Calculated properties

1. ferroelectric o-phase (Pca21) HfO2 (001) layer between two grounded Pt (110) contacts, 8 cation planes thick, fcc Pt strained to fit the film, abrupt single-domain model, polarization counted from cubic fluorite, polarized from bottom to top, with one O moved from the film's outermost layer into the electrode at the bottom interface, one per 79 Å², neutral cell, planes counted from the interface that the polarization points away from: r2SCAN+rVV10 (remark: not checked against measurements; the electrode is strained by up to 6.2%; an electrode reconstructed; the defect may be spread over several sites) out-of-plane polar cation-anion offset in cation plane 2 0.30 Å, out-of-plane polar cation-anion offset in cation plane 3 0.31 Å, out-of-plane polar cation-anion offset in cation plane 4 0.31 Å, out-of-plane polar cation-anion offset in cation plane 5 0.31 Å, out-of-plane polar cation-anion offset in cation plane 6 0.32 Å, out-of-plane polar cation-anion offset in cation plane 7 0.34 Å